Calculated properties

Task: estimate the r2SCAN+rVV10 result for the band of the Ga-O stretch of O bonded to Ga and Mo (mixed with the skeletal bend at Mo bonded to Cl and three O; one mode per cell) at the reacting site after the step O-H* + MoO2Cl2 → O-MoO2Cl* + HCl on (110) face of GaAs whose topmost Ga atoms each carry one OH and whose topmost As atoms each carry one H (in-plane cell area of 1.4 nm²) (remark: the product may have lower forms).
Answer: average length of the stretching bonds 1.889 Å, Cartesian IFC between the bonded atoms in the bond direction 8.4 eV/Å² and band composition (share of the assigned motion) 41 %